formula, symmetry, system, theory, remark, A_iso(¹⁷⁷Hf) [MHz], ¹⁷⁷Hf anisotropic hyperfine parameter b (A∥ = a + 2b) [MHz]
monoclinic HfO2, P21/c, "Nb substituting for Hf complexed with the O vacancy, charge -3, spin 1, on the O site with 3 Hf at a mean 2.08 Å, about C1 symmetry, nucleus: Hf with 6 O at 2.11 to 2.46 Å and 1 Nb at 2.78 Å, 2.78 Å from the atom with the most spin", HSE, hardly checked against measurements for such a metal; the ground state is unsure; the isotropic part lacks core polarization, 63.4, 4.02